DFT results

| Compound | Space group | Theory | Computed band gap [eV] | experimental value |
|---|---|---|---|---|
| defect-spinel Al2S3 | - | HSE06+D3 | 2.58 | Al2S3 (α, P61): band gap = 4.1 eV (300 K) |
| Ba2TeCl2 | I4/mmm | DFT-HSE06 | 3.16 | - |